DFT results

Pt6CoIrSi8 (Cm) by DFT-r2SCAN -> E_form -0.69 eV per atom
Pt4O4SeS3 (P3m1) by rVV10 -> E_form -0.47 eV per atom